Calculated properties

formula, case, theory, remark, defect level (-1/-2) above EV of a-InGa₃Zn₂O₈ [eV]
Ga vacancy with extra H near the interface of a-Al₂O₃ deposited on a-InGa₃Zn₂O₈, 2.2 Å into the amorphous InGa3Zn2O8 from interface 1, r2SCAN, one site in one model; a metastable level in HSE06; the glass itself may hold the carrier; the defect moves or rebonds away from this site; the same calculation in HSE06 missed its lab check, 0.08